Simulation summary

Task: estimate the GGA-PBEsol result for a Lu_Sr center in SrZnF4 (space group No. 15) (substitution level 1/4) (remark: doubtful: the moment doesn't fit the electron count, so bands are partly filled on this k-mesh).
Answer: total magnetization of the cell 0.626 Bohr magnetons and maximum atom-resolved spin moment 0.209 Bohr magnetons

Task: estimate the LDA result for an Al_C center (site 1 of 2) in Y2C3N6 (space group No. 12) (substitution level 1/9).
Answer: total magnetization of the cell 1 Bohr magnetons and maximum atom-resolved spin moment 0.566 Bohr magnetons